First-principles data

formula  symmetry  case  method  interatomic distance for the most elongated C–C neighbor pair under 42.5% tensile strain [angstrom]  interatomic distance for the most elongated C–C neighbor pair under 45% tensile strain [angstrom]
cubic C  No. 227  under a constant hydrostatic pressure of 8 GPa, in tension along [100], other stresses relaxed, stress and strain counted from the hydrostatic state  DFT (r2SCAN)  1.802  1.819